Relaxed structures from a DFT study of Pt at the coincidence interface of Ru(0001) with β-Si3N4(0001)

They can include metastable forms and reference structures, such as a clean host or a free molecule. Learned potentials proposed many of the starting structures, and made any amorphous part.

A periodic cell (N96PtRu149Si72), relaxed in r2SCAN with the first 67 atoms held:
318
Lattice="13.5215 0 0 -6.7608 11.71 0 0 0 24.551" pbc="T T T"
Ru 2.24 0.791 0.638
Ru 4.955 5.45 0.638
Ru -3.128 5.488 0.618
Ru -0.438 5.472 0.638
Ru 6.314 7.772 0.618
Ru -3.189 10.163 0.618
Ru 4.944 0.763 0.735
Ru -0.457 0.888 0.662
Ru -1.814 3.144 0.735
Ru 6.22 3.066 0.662
Ru 9.002 3.11 0.68
Ru 7.588 5.405 0.707
Ru -1.715 7.775 0.707
Ru 0.995 7.759 0.662
Ru 3.627 7.806 0.735
Ru -0.434 10.147 0.68
Ru -5.877 10.243 0.707
Ru 4.95 10.166 0.68
Ru 7.614 0.785 0.839
Ru 10.392 0.82 0.839
Ru 3.578 3.05 0.823
Ru 0.849 3.183 0.823
Ru 2.329 5.48 0.823
Ru -4.508 7.808 0.788
Ru 2.273 10.108 0.839
N 11.282 1.07 21.818
N 2.063 1.39 21.819
N 6.953 1.432 21.818
N 4.525 4.998 21.819
N 0.169 5.326 21.819
N 8.827 5.316 21.804
N -2.257 8.893 21.804
N 2.044 9.211 21.818
N 6.948 9.215 21.804
Si 9.543 3.704 21.879
Si -1.563 5.524 21.944
Si 5.563 6.399 21.944
Si 5.194 9.401 21.879
Si -1.219 10.318 21.879
Si -4.003 11.5 21.944
N 4.497 0.027 22.009
Si 5.221 1.648 21.953
Si -1.186 2.462 21.953
N -2.228 3.9 22.009
Si 2.723 7.603 21.953
N 4.488 7.787 22.009
N 9.013 0.001 23.216
Si 10.805 0.17 23.215
Si 7.971 1.469 23.215
N 8.974 2.833 23.203
N 2.252 3.904 23.213
Si 8.375 6.158 23.232
N -4.508 7.808 23.184
Si -2.761 8.08 23.232
Si 7.904 9.185 23.232
Si 1.502 10.075 23.215
N -0.181 10.261 23.203
N 4.724 10.329 23.203
Si 1.597 2.174 23.281
Si 4.079 4.202 23.281
Si 1.082 5.337 23.281
N -0.166 2.264 23.372
N 4.882 2.631 23.372
N -2.109 6.414 23.38
N 6.606 6.427 23.38
N 2.041 6.818 23.372
N -4.501 10.583 23.38
Ru 10.341 3.921 2.738
Ru 4.986 8.603 2.737
Ru -1.804 10.901 2.738
Ru 0.916 1.542 2.776
Ru 3.596 1.508 2.805
Ru 6.291 1.57 2.788
Ru 11.735 1.579 2.788
Ru -0.493 3.941 2.805
Ru 2.254 3.905 2.821
Ru 4.969 3.927 2.777
Ru 7.65 3.891 2.764
Ru -1.824 6.235 2.846
Ru 0.878 6.246 2.778
Ru 9.013 6.204 2.758
Ru 3.659 6.265 2.806
Ru 6.312 6.27 2.845
Ru -3.116 8.608 2.758
Ru -0.431 8.588 2.764
Ru 2.259 8.568 2.787
Ru 7.626 8.613 2.758
Ru -4.486 10.919 2.846
Ru 6.302 10.948 2.764
Ru 8.995 1.583 2.864
Ru 0.896 10.903 2.864
Ru 3.634 10.941 2.863
Ru -0.453 0.784 4.927
Ru 2.25 0.778 4.919
Ru 4.961 0.772 4.936
Ru 7.648 0.779 4.934
Ru 10.369 0.795 4.933
Ru 0.886 3.116 4.924
Ru 3.619 3.115 4.926
Ru 6.309 3.122 4.927
Ru 9.015 3.144 4.923
Ru 11.707 3.123 4.937
Ru -0.453 5.47 4.919
Ru 2.253 5.481 4.925
Ru 4.963 5.465 4.92
Ru 7.666 5.459 4.908
Ru 10.356 5.455 4.923
Ru -4.508 7.808 4.906
Ru -1.8 7.816 4.906
Ru 0.902 7.807 4.927
Ru 3.61 7.817 4.935
Ru 6.304 7.82 4.921
Ru -3.142 10.147 4.921
Ru -0.47 10.142 4.923
Ru 2.262 10.138 4.934
Ru 4.973 10.136 4.923
Ru 7.652 10.149 4.907
Ru 2.255 3.906 7.048
Ru 9.021 6.264 7.048
Ru -3.169 8.586 7.049
Ru 7.676 8.577 7.048
Ru 11.737 1.55 7.095
Ru 0.898 1.565 7.086
Ru 3.615 1.58 7.09
Ru 6.319 1.584 7.095
Ru 9.023 1.565 7.09
Ru -0.44 3.891 7.09
Ru 4.96 3.898 7.085
Ru 7.672 3.903 7.068
Ru 10.375 3.889 7.073
Ru 3.59 6.247 7.089
Ru 6.321 6.245 7.085
Ru -1.801 6.257 7.083
Ru 0.908 6.252 7.086
Ru -0.451 8.598 7.067
Ru 2.236 8.585 7.094
Ru 4.944 8.592 7.074
Ru -4.511 10.927 7.084
Ru -1.792 10.945 7.073
Ru 0.898 10.935 7.087
Ru 3.606 10.927 7.089
Ru 6.306 10.926 7.065
Ru -0.428 0.746 9.246
Ru 2.249 0.807 9.155
Ru 7.669 0.796 9.22
Ru 10.376 0.771 9.219
Ru 4.972 0.851 9.212
Ru -1.75 3.08 9.212
Ru 0.905 3.095 9.225
Ru 3.632 3.141 9.226
Ru 9.018 3.116 9.213
Ru 6.332 3.161 9.246
Ru 4.941 5.45 9.155
Ru -0.426 5.459 9.156
Ru 2.228 5.479 9.225
Ru 7.727 5.456 9.159
Ru 10.351 5.469 9.151
Ru -4.507 7.808 9.24
Ru 0.862 7.81 9.246
Ru 3.541 7.785 9.211
Ru 6.321 7.819 9.152
Ru -1.825 7.867 9.158
Ru -3.149 10.134 9.152
Ru 2.24 10.149 9.219
Ru 7.622 10.099 9.157
Ru -0.446 10.156 9.212
Ru 4.952 10.153 9.212
Ru -1.841 6.276 11.111
Ru 6.36 6.269 11.112
Ru -4.511 10.883 11.111
Ru 10.51 3.91 11.226
Ru 4.892 8.467 11.227
Ru -1.873 11.049 11.226
Ru 11.726 1.42 11.288
Ru 9.044 1.509 11.272
Ru 6.433 1.641 11.288
Pt 2.255 3.904 11.341
Ru 7.67 4.008 11.338
Ru 9.043 6.187 11.312
Ru -0.54 8.547 11.331
Ru -3.111 8.642 11.313
Ru 7.597 8.598 11.313
Ru 2.13 8.657 11.289
Ru 3.55 10.938 11.269
Ru 6.399 10.875 11.334
Ru 0.935 10.98 11.269
Ru 0.972 1.498 11.363
Ru 3.584 1.631 11.366
Ru -0.372 3.901 11.37
Ru 4.985 3.997 11.362
Ru 0.815 6.228 11.363
Ru 3.562 6.19 11.365
N 2.088 1.371 13.234
N 4.531 5.029 13.234
N 0.141 5.312 13.232
N 8.659 5.288 13.226
N -2.152 8.763 13.229
N 7.009 9.374 13.228
N 11.307 1.214 13.322
N 6.818 1.382 13.321
Si 5.107 1.547 13.331
Si -1.216 2.613 13.33
Si 9.368 3.725 13.308
Si -1.59 5.591 13.289
Si 5.635 6.388 13.288
Si 2.869 7.555 13.331
N 2.158 9.119 13.322
Si 5.302 9.541 13.309
Si -1.152 10.156 13.31
Si -4.048 11.444 13.289
N 11.132 3.978 13.359
N 4.638 7.887 13.359
N -2.251 11.559 13.359
N 2.253 3.905 14.544
N 9.014 0.001 14.553
Si 10.764 0.258 14.628
Si 7.916 1.389 14.628
Si 1.568 2.295 14.622
Si 3.99 4.116 14.621
Si 1.201 5.302 14.621
Si 8.279 6.207 14.643
N -4.509 7.807 14.58
Si -2.756 7.972 14.644
Si 7.995 9.243 14.644
Si 1.6 10.066 14.628
N -0.179 2.523 14.724
N 4.667 2.49 14.724
N 8.93 2.831 14.707
N 2.271 6.701 14.724
N -0.156 10.224 14.707
N 4.746 10.369 14.707
N -2.054 6.39 14.751
N 6.559 6.391 14.751
N -4.507 10.641 14.751
N 4.517 0.002 16.112
N 11.267 1.059 16.115
N 2.02 1.429 16.101
N 6.971 1.424 16.115
Si 5.22 1.623 16.143
Si -1.206 2.475 16.143
Si 9.497 3.711 16.117
N 11.262 3.894 16.112
N 4.513 4.941 16.1
N 0.225 5.344 16.1
N 8.781 5.329 16.093
Si -1.536 5.51 16.147
Si 5.537 6.383 16.147
Si 2.744 7.614 16.143
N 4.5 7.817 16.112
N -2.245 8.846 16.093
N 2.041 9.23 16.115
N 6.983 9.248 16.093
Si 5.224 9.438 16.117
Si -1.202 10.274 16.118
Si -4.004 11.531 16.147
N 9.013 0.001 17.531
Si 10.771 0.196 17.539
Si 7.966 1.426 17.539
Si 1.538 2.288 17.54
N 2.252 3.905 17.527
Si 4.009 4.094 17.54
Si 1.21 5.331 17.54
Si 8.296 6.192 17.53
N -4.508 7.808 17.52
Si -2.75 7.994 17.53
Si 7.973 9.237 17.53
Si 1.542 10.092 17.539
N -0.221 2.461 17.582
N 4.74 2.484 17.582
N 8.995 2.867 17.554
N -2.017 6.382 17.58
N 6.533 6.364 17.58
N 2.239 6.768 17.582
N -0.22 10.262 17.554
N 4.744 10.294 17.554
N -4.519 10.678 17.581
N 4.504 0.003 19.03
N 11.286 1.037 18.982
N 2.016 1.423 18.984
N 6.98 1.452 18.982
Si 5.22 1.621 19.026
Si -1.209 2.477 19.026
Si 9.512 3.715 18.989
N -2.252 3.905 19.029
N 4.52 4.94 18.984
N 8.775 5.326 18.968
N 0.222 5.35 18.984
Si -1.538 5.521 19.024
Si 5.547 6.379 19.024
Si 2.747 7.616 19.026
N 4.505 7.805 19.029
N -2.24 8.843 18.968
N 2.013 9.225 18.982
N 6.983 9.255 18.968
Si 5.22 9.422 18.989
Si -1.213 10.286 18.989
Si -4.012 11.524 19.024
N 9.013 0.001 20.439
Si 10.776 0.181 20.408
Si 7.976 1.437 20.408
Si 1.538 2.287 20.419
N 9.017 2.867 20.42
N 2.252 3.905 20.443
Si 4.01 4.095 20.418
Si 1.209 5.332 20.418
Si 8.296 6.195 20.397
N -4.508 7.808 20.418
Si -2.753 7.993 20.397
Si 7.975 9.235 20.397
Si 1.527 10.094 20.408
N -0.231 10.281 20.42
N 4.732 10.274 20.42
N -0.217 2.463 20.471
N 4.735 2.486 20.471
N -2.03 6.383 20.468
N 6.54 6.375 20.468
N 2.239 6.764 20.471
N -4.513 10.666 20.468

A periodic cell (N96PtRu149Si72), relaxed in r2SCAN with the first 67 atoms held:
318
Lattice="13.5215 0 0 -6.7608 11.71 0 0 0 24.551" pbc="T T T"
Ru 2.24 0.791 0.638
Ru 4.955 5.45 0.638
Ru -3.128 5.488 0.618
Ru -0.438 5.472 0.638
Ru 6.314 7.772 0.618
Ru -3.189 10.163 0.618
Ru 4.944 0.763 0.735
Ru -0.457 0.888 0.662
Ru -1.814 3.144 0.735
Ru 6.22 3.066 0.662
Ru 9.002 3.11 0.68
Ru 7.588 5.405 0.707
Ru -1.715 7.775 0.707
Ru 0.995 7.759 0.662
Ru 3.627 7.806 0.735
Ru -0.434 10.147 0.68
Ru -5.877 10.243 0.707
Ru 4.95 10.166 0.68
Ru 7.614 0.785 0.839
Ru 10.392 0.82 0.839
Ru 3.578 3.05 0.823
Ru 0.849 3.183 0.823
Ru 2.329 5.48 0.823
Ru -4.508 7.808 0.788
Ru 2.273 10.108 0.839
N 11.282 1.07 21.818
N 2.063 1.39 21.819
N 6.953 1.432 21.818
N 4.525 4.998 21.819
N 0.169 5.326 21.819
N 8.827 5.316 21.804
N -2.257 8.893 21.804
N 2.044 9.211 21.818
N 6.948 9.215 21.804
Si 9.543 3.704 21.879
Si -1.563 5.524 21.944
Si 5.563 6.399 21.944
Si 5.194 9.401 21.879
Si -1.219 10.318 21.879
Si -4.003 11.5 21.944
N 4.497 0.027 22.009
Si 5.221 1.648 21.953
Si -1.186 2.462 21.953
N -2.228 3.9 22.009
Si 2.723 7.603 21.953
N 4.488 7.787 22.009
N 9.013 0.001 23.216
Si 10.805 0.17 23.215
Si 7.971 1.469 23.215
N 8.974 2.833 23.203
N 2.252 3.904 23.213
Si 8.375 6.158 23.232
N -4.508 7.808 23.184
Si -2.761 8.08 23.232
Si 7.904 9.185 23.232
Si 1.502 10.075 23.215
N -0.181 10.261 23.203
N 4.724 10.329 23.203
Si 1.597 2.174 23.281
Si 4.079 4.202 23.281
Si 1.082 5.337 23.281
N -0.166 2.264 23.372
N 4.882 2.631 23.372
N -2.109 6.414 23.38
N 6.606 6.427 23.38
N 2.041 6.818 23.372
N -4.501 10.583 23.38
Ru 10.341 3.92 2.735
Ru 4.987 8.602 2.737
Ru -1.803 10.901 2.737
Ru 0.915 1.542 2.779
Ru 3.597 1.509 2.807
Ru 6.29 1.57 2.788
Ru 11.736 1.579 2.789
Ru -0.492 3.94 2.808
Ru 2.254 3.905 2.82
Ru 4.968 3.927 2.779
Ru 7.651 3.89 2.761
Ru -1.826 6.236 2.845
Ru 0.878 6.246 2.78
Ru 9.012 6.204 2.763
Ru 3.658 6.265 2.808
Ru 6.314 6.272 2.842
Ru -3.116 8.609 2.756
Ru -0.432 8.587 2.765
Ru 2.259 8.568 2.786
Ru 7.626 8.614 2.755
Ru -4.487 10.917 2.844
Ru 6.301 10.948 2.763
Ru 8.995 1.585 2.865
Ru 0.895 10.903 2.863
Ru 3.634 10.941 2.863
Ru -0.454 0.785 4.927
Ru 2.25 0.778 4.91
Ru 4.961 0.772 4.935
Ru 7.647 0.78 4.934
Ru 10.37 0.796 4.933
Ru 0.888 3.117 4.925
Ru 3.616 3.116 4.926
Ru 6.308 3.12 4.925
Ru 9.015 3.143 4.933
Ru 11.708 3.122 4.934
Ru -0.453 5.471 4.911
Ru 2.253 5.479 4.926
Ru 4.962 5.465 4.911
Ru 7.664 5.458 4.904
Ru 10.356 5.455 4.922
Ru -4.508 7.81 4.908
Ru -1.8 7.817 4.912
Ru 0.903 7.808 4.926
Ru 3.609 7.817 4.934
Ru 6.303 7.82 4.928
Ru -3.143 10.147 4.92
Ru -0.47 10.141 4.925
Ru 2.261 10.137 4.934
Ru 4.973 10.135 4.924
Ru 7.65 10.149 4.906
Ru 2.255 3.907 7.045
Ru 9.02 6.266 7.047
Ru -3.171 8.59 7.041
Ru 7.676 8.582 7.044
Ru 0.901 1.569 7.092
Ru 3.611 1.584 7.093
Ru 6.315 1.586 7.09
Ru 9.022 1.567 7.093
Ru 11.739 1.555 7.093
Ru -0.434 3.89 7.098
Ru 4.953 3.901 7.089
Ru 7.668 3.903 7.058
Ru 10.38 3.89 7.063
Ru 0.91 6.248 7.09
Ru 3.588 6.242 7.092
Ru 6.313 6.245 7.076
Ru -1.795 6.253 7.08
Ru -0.451 8.598 7.069
Ru 2.237 8.585 7.088
Ru 4.943 8.591 7.076
Ru -4.512 10.93 7.083
Ru -1.793 10.945 7.072
Ru 0.9 10.936 7.087
Ru 3.606 10.928 7.088
Ru 6.306 10.927 7.066
Ru 7.721 5.447 9.121
Ru 10.35 5.469 9.133
Ru 6.323 7.814 9.149
Ru -3.15 10.136 9.15
Ru -0.428 0.75 9.25
Ru 2.251 0.808 9.159
Ru 7.666 0.798 9.216
Ru 10.378 0.772 9.211
Ru 4.968 0.854 9.212
Ru -1.746 3.089 9.213
Ru 9.015 3.126 9.216
Ru 6.329 3.163 9.243
Ru -0.42 5.456 9.162
Ru 4.937 5.451 9.158
Ru -4.505 7.806 9.238
Ru 0.864 7.808 9.246
Ru 3.541 7.779 9.211
Ru -1.829 7.867 9.151
Ru 2.242 10.148 9.218
Ru 7.621 10.1 9.154
Ru -0.443 10.158 9.209
Ru 4.948 10.155 9.209
Ru 0.905 3.091 9.264
Ru 3.634 3.139 9.264
Ru 2.226 5.485 9.265
Ru -1.813 6.273 11.108
Ru 6.353 6.255 11.11
Ru -4.514 10.889 11.109
Ru 10.501 3.909 11.226
Ru 4.901 8.478 11.221
Ru -1.873 11.036 11.22
Ru 11.721 1.439 11.282
Ru 9.045 1.518 11.262
Ru 6.44 1.653 11.288
Ru 2.257 3.906 11.26
Ru 7.693 3.97 11.337
Ru -0.542 8.566 11.322
Ru 7.593 8.615 11.306
Ru -3.107 8.662 11.31
Ru 2.131 8.66 11.287
Ru 3.554 10.938 11.265
Ru 6.386 10.859 11.325
Ru 0.937 10.986 11.265
Ru 0.972 1.508 11.359
Ru 3.566 1.654 11.381
Ru -0.34 3.897 11.386
Ru 4.97 3.985 11.355
Ru 0.821 6.222 11.355
Ru 3.561 6.162 11.375
Pt 9.042 6.261 11.429
N 2.103 1.386 13.225
N 4.514 5.024 13.224
N 0.16 5.288 13.222
N -2.159 8.768 13.228
N 7.004 9.37 13.229
N 11.308 1.212 13.323
N 6.82 1.382 13.325
Si 5.111 1.546 13.329
Si -1.205 2.602 13.332
Si 9.387 3.693 13.321
N 8.647 5.239 13.275
Si -1.573 5.584 13.282
Si 5.634 6.379 13.284
Si 2.868 7.547 13.327
N 2.156 9.109 13.324
Si 5.296 9.531 13.312
Si -1.154 10.159 13.31
Si -4.047 11.446 13.284
N 11.149 3.971 13.359
N 4.637 7.877 13.357
N -2.252 11.561 13.358
N 2.257 3.9 14.522
Si 10.765 0.254 14.627
Si 7.918 1.38 14.632
Si 1.573 2.291 14.621
Si 3.993 4.112 14.62
Si 1.207 5.297 14.62
N 9.011 7.798 14.583
Si -2.756 7.967 14.639
Si 7.994 9.239 14.642
Si 1.599 10.059 14.627
N 2.254 11.703 14.552
N -0.173 2.514 14.727
N 4.67 2.488 14.725
N 8.943 2.812 14.722
Si 8.277 6.196 14.659
N -2.044 6.387 14.742
N 2.272 6.696 14.724
N -0.157 10.221 14.707
N 4.744 10.363 14.708
N -4.511 10.643 14.746
N 6.555 6.384 14.751
N 11.27 1.053 16.115
N 2.024 1.428 16.099
N 6.971 1.419 16.118
Si 5.221 1.62 16.144
Si -1.204 2.47 16.144
Si 9.5 3.705 16.126
N 11.265 3.89 16.113
N 4.511 4.937 16.099
N 0.229 5.338 16.096
N 8.781 5.322 16.106
Si -1.534 5.506 16.143
Si 5.535 6.381 16.147
Si 2.744 7.612 16.143
N 4.499 7.814 16.113
N -2.246 8.841 16.091
N 2.039 9.226 16.115
N 6.983 9.245 16.093
Si 5.224 9.434 16.119
Si -1.202 10.27 16.117
Si -4.003 11.527 16.145
N -2.243 11.708 16.111
Si 10.771 0.192 17.539
Si 7.967 1.422 17.541
Si 1.539 2.285 17.539
N 2.253 3.901 17.522
Si 4.01 4.091 17.539
Si 1.211 5.329 17.539
Si 8.295 6.189 17.537
N 9.013 7.804 17.521
Si -2.75 7.991 17.529
Si 7.973 9.234 17.53
Si 1.542 10.089 17.538
N 2.253 11.707 17.53
N -0.22 2.457 17.582
N 4.741 2.482 17.582
N 8.997 2.862 17.561
N -2.015 6.379 17.577
N 6.532 6.361 17.581
N 2.239 6.766 17.582
N -0.221 10.259 17.554
N 4.744 10.291 17.555
N -4.519 10.676 17.579
N 4.504 0.001 19.029
N 11.286 1.035 18.981
N 2.017 1.421 18.984
N 6.98 1.449 18.983
Si 5.22 1.619 19.027
Si -1.208 2.475 19.027
Si 9.512 3.713 18.993
N -2.252 3.904 19.03
N 4.519 4.939 18.983
N 0.222 5.348 18.983
N 8.775 5.324 18.973
Si -1.538 5.519 19.022
Si 5.546 6.378 19.024
Si 2.746 7.614 19.027
N 4.505 7.803 19.03
N -2.24 8.84 18.967
N 2.012 9.223 18.982
N 6.983 9.253 18.968
Si 5.22 9.42 18.99
Si -1.213 10.284 18.989
Si -4.012 11.522 19.023
N 9.013 0 20.439
Si 10.776 0.181 20.408
Si 7.976 1.436 20.409
Si 1.538 2.286 20.418
N 9.018 2.865 20.422
N 2.252 3.904 20.442
Si 4.01 4.094 20.419
Si 1.208 5.331 20.418
Si 8.296 6.195 20.399
N -4.508 7.807 20.418
Si -2.753 7.992 20.397
Si 7.975 9.235 20.398
Si 1.527 10.093 20.408
N -0.232 10.28 20.419
N 4.732 10.274 20.42
N -0.217 2.462 20.471
N 4.735 2.486 20.471
N -2.03 6.382 20.466
N 6.539 6.374 20.468
N 2.239 6.763 20.471
N -4.513 10.666 20.467

A periodic cell (N96PtRu149Si72), relaxed in r2SCAN with the first 67 atoms held:
318
Lattice="13.5215 0 0 -6.7608 11.71 0 0 0 24.551" pbc="T T T"
Ru 2.24 0.791 0.638
Ru 4.955 5.45 0.638
Ru -3.128 5.488 0.618
Ru -0.438 5.472 0.638
Ru 6.314 7.772 0.618
Ru -3.189 10.163 0.618
Ru 4.944 0.763 0.735
Ru -0.457 0.888 0.662
Ru -1.814 3.144 0.735
Ru 6.22 3.066 0.662
Ru 9.002 3.11 0.68
Ru 7.588 5.405 0.707
Ru -1.715 7.775 0.707
Ru 0.995 7.759 0.662
Ru 3.627 7.806 0.735
Ru -0.434 10.147 0.68
Ru -5.877 10.243 0.707
Ru 4.95 10.166 0.68
Ru 7.614 0.785 0.839
Ru 10.392 0.82 0.839
Ru 3.578 3.05 0.823
Ru 0.849 3.183 0.823
Ru 2.329 5.48 0.823
Ru -4.508 7.808 0.788
Ru 2.273 10.108 0.839
N 11.282 1.07 21.818
N 2.063 1.39 21.819
N 6.953 1.432 21.818
N 4.525 4.998 21.819
N 0.169 5.326 21.819
N 8.827 5.316 21.804
N -2.257 8.893 21.804
N 2.044 9.211 21.818
N 6.948 9.215 21.804
Si 9.543 3.704 21.879
Si -1.563 5.524 21.944
Si 5.563 6.399 21.944
Si 5.194 9.401 21.879
Si -1.219 10.318 21.879
Si -4.003 11.5 21.944
N 4.497 0.027 22.009
Si 5.221 1.648 21.953
Si -1.186 2.462 21.953
N -2.228 3.9 22.009
Si 2.723 7.603 21.953
N 4.488 7.787 22.009
N 9.013 0.001 23.216
Si 10.805 0.17 23.215
Si 7.971 1.469 23.215
N 8.974 2.833 23.203
N 2.252 3.904 23.213
Si 8.375 6.158 23.232
N -4.508 7.808 23.184
Si -2.761 8.08 23.232
Si 7.904 9.185 23.232
Si 1.502 10.075 23.215
N -0.181 10.261 23.203
N 4.724 10.329 23.203
Si 1.597 2.174 23.281
Si 4.079 4.202 23.281
Si 1.082 5.337 23.281
N -0.166 2.264 23.372
N 4.882 2.631 23.372
N -2.109 6.414 23.38
N 6.606 6.427 23.38
N 2.041 6.818 23.372
N -4.501 10.583 23.38
Ru 10.34 3.918 2.737
Ru 4.985 8.599 2.736
Ru -1.804 10.897 2.736
Ru 0.917 1.538 2.773
Ru 3.596 1.504 2.805
Ru 6.29 1.566 2.787
Ru 11.735 1.574 2.785
Ru -0.493 3.936 2.811
Ru 2.254 3.902 2.819
Ru 4.968 3.922 2.78
Ru 7.65 3.888 2.763
Ru -1.826 6.232 2.841
Ru 0.878 6.242 2.778
Ru 9.012 6.199 2.757
Ru 3.656 6.261 2.809
Ru 6.312 6.267 2.843
Ru -3.116 8.605 2.757
Ru -0.432 8.585 2.763
Ru 2.258 8.564 2.786
Ru 7.624 8.609 2.757
Ru -4.487 10.913 2.842
Ru 6.3 10.944 2.764
Ru 8.993 1.579 2.863
Ru 0.894 10.899 2.862
Ru 3.634 10.936 2.863
Ru 2.248 0.769 4.908
Ru 4.96 0.764 4.934
Ru 7.644 0.772 4.933
Ru 10.366 0.785 4.932
Ru 13.066 0.773 4.929
Ru 0.886 3.108 4.919
Ru 3.616 3.109 4.926
Ru 6.308 3.113 4.926
Ru 9.012 3.136 4.923
Ru 11.704 3.115 4.932
Ru 7.664 5.45 4.906
Ru 10.354 5.446 4.922
Ru -0.456 5.465 4.91
Ru 2.252 5.472 4.931
Ru 4.96 5.457 4.911
Ru -1.803 7.809 4.903
Ru 0.902 7.799 4.926
Ru 3.606 7.809 4.935
Ru 6.302 7.812 4.923
Ru 9.012 7.799 4.905
Ru -3.144 10.138 4.92
Ru -0.472 10.134 4.924
Ru 2.259 10.128 4.932
Ru 4.972 10.127 4.924
Ru 7.649 10.141 4.903
Ru 2.255 3.894 7.043
Ru 9.018 6.251 7.048
Ru -3.171 8.572 7.047
Ru 7.672 8.565 7.045
Ru 0.903 1.546 7.072
Ru 9.017 1.549 7.088
Ru 11.731 1.529 7.077
Ru 3.612 1.571 7.094
Ru 6.313 1.572 7.09
Ru -0.438 3.883 7.085
Ru 4.953 3.891 7.09
Ru 7.669 3.89 7.068
Ru 10.369 3.874 7.074
Ru -1.805 6.247 7.078
Ru 0.906 6.236 7.087
Ru 3.584 6.227 7.096
Ru 6.314 6.23 7.082
Ru -0.455 8.585 7.066
Ru 2.233 8.567 7.092
Ru 4.94 8.577 7.072
Ru -4.514 10.914 7.079
Ru -1.797 10.933 7.069
Ru 0.896 10.922 7.084
Ru 3.603 10.912 7.088
Ru 6.302 10.914 7.07
Ru -0.429 5.447 9.15
Ru 10.348 5.453 9.149
Ru 10.371 0.749 9.215
Ru 13.085 0.731 9.244
Ru 2.252 0.782 9.155
Ru 4.965 0.837 9.21
Ru 7.66 0.775 9.214
Ru -1.763 3.062 9.162
Ru 0.919 3.075 9.196
Ru 6.323 3.148 9.248
Ru 9.009 3.096 9.207
Ru 4.934 5.439 9.165
Ru 7.724 5.444 9.155
Ru 0.854 7.782 9.246
Ru 3.535 7.761 9.212
Ru 6.318 7.801 9.151
Ru 9.01 7.793 9.233
Ru -1.831 7.855 9.15
Ru -3.157 10.118 9.151
Ru -0.447 10.143 9.207
Ru 2.236 10.124 9.214
Ru 4.945 10.137 9.212
Ru 7.621 10.084 9.152
Ru 3.634 3.128 9.26
Ru 2.212 5.47 9.276
Ru 6.36 6.25 11.113
Ru -1.85 6.274 11.112
Ru -4.519 10.872 11.112
Ru 10.48 3.89 11.223
Ru 4.898 8.456 11.22
Ru -1.871 11.021 11.219
Ru 11.704 1.392 11.297
Ru 0.995 1.462 11.334
Ru 9.033 1.484 11.261
Ru 6.431 1.626 11.285
Ru 2.261 3.882 11.259
Ru 7.693 3.982 11.32
Ru 9.042 6.18 11.312
Ru -3.115 8.611 11.311
Ru -0.554 8.558 11.323
Ru 2.116 8.618 11.289
Ru 7.598 8.578 11.31
Ru 6.379 10.837 11.332
Ru 3.544 10.911 11.267
Ru 0.932 10.955 11.261
Ru 3.569 1.642 11.374
Pt -0.384 3.8 11.363
Ru 4.963 3.977 11.354
Ru 3.544 6.142 11.393
Ru 0.827 6.212 11.401
N 2.102 1.412 13.22
N 4.509 5.043 13.22
N 8.667 5.313 13.232
N -2.151 8.774 13.232
N 7.005 9.386 13.219
N 11.315 1.234 13.334
N 6.819 1.403 13.324
Si 5.11 1.564 13.329
Si -1.232 2.638 13.339
Si 9.382 3.758 13.318
N 0.177 5.502 13.304
Si -1.558 5.626 13.298
Si 5.635 6.397 13.285
Si 2.879 7.572 13.343
N 2.16 9.132 13.323
Si 5.294 9.553 13.307
Si -1.156 10.171 13.316
Si -4.049 11.47 13.279
N 11.142 4.01 13.369
N 4.643 7.898 13.36
N -2.253 11.576 13.356
N 2.246 3.939 14.523
N 9.017 0.017 14.553
Si 10.768 0.271 14.632
Si 7.921 1.408 14.627
Si 1.568 2.326 14.616
Si 3.985 4.136 14.62
Si 8.281 6.228 14.647
N -4.511 7.83 14.582
Si -2.758 7.988 14.649
Si 7.995 9.267 14.636
Si 1.602 10.08 14.629
N 4.664 2.509 14.722
N -0.178 2.551 14.719
N 8.938 2.85 14.707
Si 1.22 5.366 14.657
N 6.558 6.398 14.749
N -0.156 10.239 14.71
N 4.749 10.383 14.709
N -4.514 10.671 14.742
N -2.067 6.405 14.762
N 2.317 6.729 14.752
N 4.518 0.019 16.11
N 11.273 1.073 16.118
N 6.974 1.442 16.113
N 2.021 1.453 16.093
Si 5.222 1.641 16.14
Si -1.203 2.492 16.144
Si 9.501 3.728 16.12
N -2.254 3.911 16.118
N 4.515 4.955 16.1
N 8.782 5.344 16.095
N 0.231 5.371 16.12
Si 5.542 6.397 16.149
N 4.517 7.839 16.126
N -2.246 8.863 16.098
N 2.048 9.25 16.12
N 6.99 9.269 16.089
Si 5.234 9.457 16.12
Si -1.202 10.29 16.121
Si -4.004 11.552 16.141
Si -1.534 5.529 16.152
Si 2.766 7.641 16.162
N 9.016 0.016 17.532
Si 10.774 0.209 17.541
Si 7.969 1.44 17.538
Si 1.541 2.304 17.539
N 2.256 3.92 17.526
Si 4.013 4.106 17.54
Si 8.299 6.204 17.533
N -4.506 7.82 17.521
Si -2.749 8.007 17.533
Si 7.977 9.251 17.527
Si 1.545 10.107 17.543
N -0.218 2.473 17.583
N 4.742 2.496 17.581
N 8.998 2.88 17.554
Si 1.216 5.349 17.552
N -2.017 6.395 17.587
N 6.536 6.373 17.583
N 2.249 6.784 17.591
N -0.218 10.275 17.557
N 4.749 10.309 17.557
N -4.518 10.694 17.574
N 4.505 0.012 19.029
N 11.288 1.046 18.984
N 2.018 1.433 18.982
N 6.981 1.461 18.98
Si 5.221 1.629 19.025
Si -1.206 2.485 19.028
Si 9.514 3.724 18.991
N -2.249 3.914 19.032
N 4.523 4.948 18.986
N 8.778 5.334 18.969
N 0.224 5.36 18.991
Si -1.537 5.529 19.027
Si 5.55 6.388 19.026
Si 2.751 7.627 19.035
N 4.509 7.815 19.035
N -2.239 8.852 18.972
N 2.016 9.236 18.984
N 6.986 9.264 18.965
Si 5.223 9.432 18.989
Si -1.212 10.294 18.991
Si -4.011 11.533 19.022
N 9.014 0.006 20.44
Si 10.777 0.186 20.408
Si 7.976 1.442 20.407
Si 1.54 2.291 20.419
N 9.018 2.871 20.419
N 2.254 3.909 20.443
Si 4.012 4.098 20.418
Si 1.211 5.336 20.422
Si 8.297 6.199 20.399
N -4.508 7.812 20.418
Si -2.753 7.997 20.398
Si 7.976 9.239 20.396
Si 1.528 10.1 20.411
N -0.231 10.287 20.421
N 4.734 10.28 20.421
N -0.215 2.467 20.472
N 4.736 2.49 20.471
N -2.03 6.387 20.471
N 6.541 6.378 20.469
N 2.241 6.767 20.473
N -4.512 10.671 20.464
